Computed values

- the reaction Rh(CH2CHCCH2)(Cp)* → Rh(Cp)* + CH2CHCCH2* on Rh(211): r2SCAN+rVV10//rev-vdW-DF2 (remark: this method puts whole depositions too far uphill; the slab's lower magnetic state isn't used) reaction energy relative to isolated adsorbed species, without coadsorbate interactions -0.21 eV
- the reaction SiI3OC(CH3)(CHC(CH3)(O))* → acac* + SiI3* on Co/Si-terminated CoSi(100), acac: acetylacetonate: optB88-vdW//rev-vdW-DF2 (remark: not checked against measurements; a lower, chelated state may have been missed) reaction energy relative to isolated adsorbed species, without coadsorbate interactions -1.11 eV
- SiH2Cl2* dissociation to SiH2Cl* and Cl* on N(CH3)2-precovered (3.7 nm⁻²), Si-terminated C54-TiSi2(111), 1.36 nm² cell: rev-vdW-DF2 (remark: not checked against measurements; an adsorbed state may be short-lived; it may split as it lands; the layer rearranges into a higher form than its reference, and a lower one may exist) reaction energy relative to isolated adsorbed species, without coadsorbate interactions 0.02 eV
- H-transfer step from adsorbed (CH3)3CNH2 to the Ni(111) surface, (CH3)3CNH2* → CH3C(CH2)(CH3)NH2* + H*: RPBE//rev-vdW-DF2 (remark: not checked against measurements) reaction energy relative to isolated adsorbed species, without coadsorbate interactions 0.58 eV
- O-transfer step from adsorbed MoOF to the Mo(321) surface, MoOF* → MoF* + O*: rev-vdW-DF2 (remark: this method puts whole depositions too far uphill) reaction energy relative to isolated adsorbed species, without coadsorbate interactions -0.10 eV
- splitting of CHCHC* into co-products CHC* and CH* on the (111) face of iridium: r2SCAN+rVV10//rev-vdW-DF2 (remark: not checked against measurements) reaction energy relative to isolated adsorbed species, without coadsorbate interactions -0.08 eV
- the reaction Ni(CH2CHCH2)(Cp)* + H* → Ni(CH2CHCH2)* + CpH* on Si-terminated NiSi2(111): r2SCAN+rVV10//rev-vdW-DF2 (remark: this method puts whole depositions too far uphill) reaction energy relative to isolated adsorbed species, without coadsorbate interactions -1.62 eV
- F/Si(100)-(2×1) with F-Si-Si-F dimers, etch step (*Si)2(*SiF)CF + F2(g) → (*Si)2CF2 + *SiF2 (F2 breaking the C-Si dimer bond; C in place of the reacting Si atom), 1.18 nm² cell: HSE06-D3(BJ)//r2SCAN+rVV10 (remark: not checked against measurements) ΔE_rxn from isolated reactants to product -6.96 eV
- H-transfer step from adsorbed Ru(C2H5) to the Ru(10-11) surface, Ru(C2H5)* → Ru(C2H4)* + H*: r2SCAN+rVV10//rev-vdW-DF2 (remark: this method puts whole depositions too far uphill) reaction energy relative to isolated adsorbed species, without coadsorbate interactions -0.42 eV
- fluorinated α-Al2O3(0001) with 15.3 F/nm², ligand transfer F* + Si(CH3)3(NMe2) → NMe2* + SiF(CH3)3, which hands NMe2 to a top Al atom (originally bonded to 3 O and 3 F), 1.37 nm² cell: r2SCAN+rVV10 (remark: not checked against measurements; a surface atom is also pulled from its site) reaction energy from the separated reactants to the adsorbed products, before desorption 1.55 eV
- reaction chd* → cyclo[CH2CHCHCHCHCH]* + H* on Si-terminated Mo3Si(110), chd: 1,3-cyclohexadiene: rev-vdW-DF2 (remark: not checked against measurements) reaction energy relative to isolated adsorbed species, without coadsorbate interactions 0.13 eV
- elementary step SiClI2* → SiClI* + I* on the Si-terminated (011) surface of IrSi (axes b < a < c): RPBE//rev-vdW-DF2 (remark: not checked against measurements) reaction energy relative to isolated adsorbed species, without coadsorbate interactions -0.78 eV
- the reaction CH3CHOH* → CH3CHO* + H* on W(110): rev-vdW-DF2 (remark: not checked against measurements) reaction energy relative to isolated adsorbed species, without coadsorbate interactions -1.30 eV
- decomposition of adsorbed MoO2(NH3)Br2 to adsorbed MoO2Br2 and NH3 over the Mo/N-terminated (001) surface of β-Mo2N: optB88-vdW//rev-vdW-DF2 (remark: this method puts whole depositions too far uphill; the program warned about an electronic state) reaction energy relative to isolated adsorbed species, without coadsorbate interactions -0.17 eV
- SiOCH, modeled as methylated amorphous SiO2 with 2.8 Si-CH3 and 1.4 OH per nm², reaction tBuCOOH → C5H10O2(CH3)* (in which the surface's Si-C bond parts, with what it took from the surface in brackets; tBuCOOH = pivalic acid), 1.45 nm² cell: ωB97M-V//r2SCAN+rVV10 (remark: not checked against measurements; one patch of a glass that a learned potential made; the slab may have a lower form) reaction energy before product desorption, relative to the separated reactants -0.96 eV
- bare Cu(111) surface, reaction SiH3(NiPr2) → SiH2(NiPr2)* + H* (SiH3(NiPr2) = (diisopropylamino)silane) at a full inhibitor layer of aniline (bound by aniline → C6H6N* + ½ H2; 5.4 per nm²), less one molecule per cell,, 1.48 nm² cell: rev-vdW-DF2//r2SCAN+rVV10 (remark: not checked against measurements) reaction energy before product desorption, relative to the separated reactants 1.72 eV